DFT results

Calculations on a substitutional Y atom (Y_Si) in diamond cubic Si (Fd3̄m, no. 227) (off-centre Y configuration with q = +1, phonon–electron scattering omitted) with HSE06 (partly with r2SCAN force constants) + T-matrix and Boltzmann transport (remark: the same calculation in r2SCAN missed its lab check on dopants that give free carriers; rough, as its electronic state depends on the k-points) yield a critical defect concentration for a 10% drop in κ_L at 300 K of 1.8e+18 per cm³ and a critical defect concentration for a 50% drop in κ_L at 300 K of 3.4e+19 per cm³.